DFT results

all-electron r²SCAN ΔSCF on r²SCAN+rVV10 geometries predicts that an N atom (bonded to 3 C and Al) of gaseous trihydrido(trimethylamine)aluminium (AlH3(NMe3)) (isolated molecule) (remark: its lab check passed, but lacked some of these elements) has a core-level N 1s binding-energy shift (relative to N bonded to 3 H in gaseous NH3) of 1.06 eV.
LAK with a full core hole on r²SCAN geometries gives an O atom (neighbours Ga at 1.89 Å (which has 4 O), Zn at 2.02 Å (4 O), In at 2.27 Å (6 O), In at 2.35 Å (6 O)) in amorphous 2:1:1 indium-gallium-zinc oxide (non-defective cell, melt-quench realization 6, spectrum broadened by 1 eV, photon energies calibrated using the experimental ZnO peak) (remark: such values missed their lab check; a learned potential made the glass) an onset of the O K-edge absorption (where the cross-section reaches 0.25 Mb) of 531.90 eV, a centroid of the O K-edge absorption (over 528 to 548 eV) of 538.44 eV, a peak energy of the O K-edge absorption (1st of 2 peaks) of 534.4 eV and a peak energy of the O K-edge absorption (2nd of 2 peaks) of 538.9 eV.
r2SCAN meta-GGA predicts that an Rh atom inserted into amorphous Ta₂O₅ (q = 0, mean over supercells) (remark: a learned potential made the glass) has a Bader charge of Rh (at the transition state of migration) of 0.36 e, a net spin moment (at the transition state of migration) of 1 μB, a distance from Rh to its nearest atom (at the transition state of migration) of 2.08 Å and a strain energy of the glass (at the transition state of migration) of 0.80 eV.
r2SCAN meta-GGA gives an O atom (bonded to 2 In and 1 Zn; 2.97 Å from the defect) at an O vacancy (charge +2; the missing O was bonded to 1 In and 3 Zn; nearest metals Zn at 2.2 Å, Zn at 2.4 Å, Zn at 2.4 Å, In at 2.6 Å and Zn at 3.1 Å) in amorphous In-Zn mixed oxide with a molar In-to-Zn ratio of 1:3 (remark: such values missed their lab check; a learned potential made the glass; the sign means little, as η is near 1) a quadrupole coupling C_Q of ¹⁷O of 5.84 MHz and a field-gradient asymmetry η of 0.97.
r²SCAN-D4//ωB97X-D3(BJ) predicts that the abstraction Si(CH₃)₄(g) + H(g) → Si(CH₂)(CH₃)₃(g) + H₂(g) has a reaction enthalpy at 298 K of -23.0 kJ/mol.
r²SCAN+rVV10//rev-vdW-DF2 gives CH2CH2I adsorbed on Mo(110) precovered with 10.7 CO per nm² (1.12 nm² cell) (remark: the same calculation in rev-vdW-DF2 missed its lab check on clean surfaces; an adsorbed state may be short-lived) a change in adsorption energy from the clean surface (positive if weaker) of 1.08 eV.
r²SCAN with semicore states gives a Zn atom (bonded to 4 O at 1.88 to 1.99 Å) in amorphous 5:1:3 indium-gallium-zinc oxide (quenched sample no. 5, free of defects) (remark: such values missed their lab check; a learned potential made the glass) a quadrupole coupling C_Q of ⁶⁷Zn of -19.0 MHz.
r2SCAN meta-GGA predicts that Al₃Sc in Pm-3m (L12, (110)[1-10] shear, remaining stress components relaxed to zero) has a distance between the Al-Sc neighbours that the load stretches most (at 17.5% shear strain) of 3.044 Å, a distance between the Al-Sc neighbours that the load stretches most (at 19.2% shear strain) of 3.062 Å and a distance between the Al-Sc neighbours that the load stretches most (at 21% shear strain) of 3.081 Å.